Calculated properties

crystal	space group	method	shear modulus [GPa]	Young's modulus (Y) [GPa]	observed
AlNi₆Ge	Fm-3m, #225	DFT-r2SCAN	101	261	-
Be₂Zr	P6/mmm, #191	DFT-r2SCAN	101	237	-
Ta₅Se₂	I4/mmm, #139	r²SCAN+rVV10	47	120	-
PbCa₁₇Sr₉O₂₇	R3m, #160	DFT-r2SCAN	70	171	-
V₃MgO₈	P2₁/c, #14	r²SCAN+U	46	120	-
Bi₄Cu₄W₇O₃₂S	P1, #1	DFT-r2SCAN	34	89	-
La₈Sr₂Si₅CO₂₆	P1, #1	DFT-r2SCAN	56	146	-
wurtzite zinc(II) oxide	P6₃mc, #186	r²SCAN+rVV10	40.2	111	shear modulus 45.55 GPa (wurtzite, single crystal, 293 K, Hill average from single-crystal constants, ultrasonic pulse), Young's modulus 116 GPa (ceramic, 298 K, 1.8% porosity)
V₄Mn₅O₁₂	C2/c, #15	r²SCAN+U	52	141	-
α-sodium metaaluminate	-	r²SCAN+rVV10	110	267	-
InBi₄Se₇	P3m1, #156	r²SCAN+rVV10	19	48	-
Ru₅MnHf₆	Immm, #71	DFT-r2SCAN	106	270	-